Calculated properties

Task: estimate the DFT-r2SCAN result for ScNiAuZn (F-43m).
Answer: Sc 3d PDOS at E_F (states/eV/Sc atom) 0.69, Ni 3d PDOS at E_F (states/eV/Ni atom) 0.58, Au 5d PDOS at E_F (states/eV/Au atom) 0.081 and Zn 3d PDOS at E_F (states/eV/Zn atom) 0.007

Task: estimate the DFT-r2SCAN result for CoNi2 (P21/m).
Answer: Co 3d PDOS at E_F (states/eV/Co atom) 1.10 and Ni 3d PDOS at E_F (states/eV/Ni atom) 0.91